monoclinic Mg2TeO5 [C2/c, No. 15]
functional: r2SCAN
compression modulus: 140 GPa

In15ReSe16S8 [P1]
functional: r2SCAN+rVV10
compression modulus: 18 GPa

La16Ni7FeIr8O48 [P-1]
functional: r2SCAN+U
compression modulus: 173 GPa

ZrMn6GaGe5 [P-6m2]
functional: r2SCAN
compression modulus: 141 GPa